AlTaO4 [P2/c] was studied in PBE+rVV10L (remark: doubtful: it includes the strain energy of another functional's geometry), where its E − E(Pnc2) equals -30.01 meV atom⁻¹.